RbIBr2 (Pnma): calculated and measured properties

Density. Calculations give 4.28 g/cm³ with r2SCAN+rVV10. Experiment gives 3.84 g/cm³ (orthorhombic).